Calculated properties

| crystal | space group | case | functional | remark | result |
|---|---|---|---|---|---|
| Ag | Fm3̄m | free-standing (111) slab, 0.95 nm thick,, 4 atomic layers, 300 K, current along [1-21] | r2SCAN | not checked against measurements | width-normalized ballistic conductance at ΔE_F = -0.2 eV 10.5 G₀/nm; width-normalized ballistic conductance at ΔE_F = -0.1 eV 10.7 G₀/nm; width-normalized ballistic conductance at ΔE_F = +0.1 eV 10.9 G₀/nm; width-normalized ballistic conductance at ΔE_F = +0.2 eV 10.9 G₀/nm |
| α-cristobalite SiO₂(101) at a hydroxyl coverage of 4.9 nm⁻² (one OH per silanol Si) | - | reaction O-SiHCl2* + NH2 → O-SiCl2* + NH3 (hydrogen abstraction by a radical; following O-H* + SiHCl3 → O-SiHCl2* + HCl; the grafted Si is bonded to one O of the surface), 1.63 nm² cell | HSE06-D3(BJ)//r2SCAN+rVV10 | not checked against measurements; no other adsorption site was searched | energy change on reactant adsorption (adsorbed minus separated) -0.06 eV |
| amorphous Al₂O₃ with 7.2×10¹⁴ OH/cm² | - | reaction Mo(MeCp)(CO)2(NO) → Mo(MeCp)(CO)(NO)* + CO (Mo(MeCp)(CO)2(NO) = dicarbonyl(methylcyclopentadienyl)(nitrosyl)molybdenum) at a full inhibitor layer of bis(dimethylamino)dimethylsilane (bound by SiMe2(NMe2)2 + H* → SiC4H12N* + C2H7N; 1.8 per nm²), less one molecule per cell,, 1.11 nm² cell, gas at 10 Pa | transition-state theory on optB88-vdW//r2SCAN+rVV10 | not checked against measurements; an unconfirmed saddle; one patch of a glass that a learned potential made; the slab has a lower form; with estimated vibrations | log10 of the net rate per site in s⁻¹ at 150 °C, ignoring competing reactions -4.2; log10 of the net rate per site in s⁻¹ at 250 °C, ignoring competing reactions -3.8; log10 of the net rate per site in s⁻¹ at 350 °C, ignoring competing reactions -3.5 |
| oxygen vacancy with 2 incorporated hydrogen atoms near the interface of amorphous SiO₂ on amorphous InGaZnO₄ | - | 6.4 Å into the amorphous InGaZnO4 from interface 1 | r2SCAN | one site in one model; one charge is only metastable; the glass itself may hold the carrier; the passivant doesn't stay bonded at the defect; includes a wider rearrangement of the stack; an unsure charge correction; its depth differs with its charge; the same calculation in HSE06 missed its lab check | ε(+4/+2) − E_VBM, a-InGaZnO₄ 1.85 eV |